HInS₂ (R3m) by hybrid DFT (HSE06) => enthalpy of formation -0.44 eV/atom
ZnTi₂La (P4/mmm) by DFT (LDA) => mean Fermi velocity ⟨vF⟩ 2.550 10⁵ m/s
SnAu₂Ni₂Ag (Imm2) by DFT (r2SCAN) => volume per atom 16.5 A^3/atom
V2GaC (R-3m) by OFR2 (remark: doubtful: it includes the strain energy of another functional's geometry) => energy difference ΔE with respect to the R3m phase 59.54 meV per atom